Computed values

1. Hf₂Ni₃Si (P6₃/mmc, no. 194): DFT-PBE largest on-site spin moment 0.000 Bohr magnetons
2. BeLa3PS4 (P-43m), +2.4% biaxial strain in the (111) plane: DFT-PBEsol cell parameter a 6.131 Å, volumetric mass density 4.221 g/cm³, ⟨dNN⟩ 2.454 Å, shortest center-to-vertex distance in the S coordination polyhedron 2.084 Å, d_max from S to its first coordination shell 2.112 Å, strain component in the direction normal to (111) -2.056 %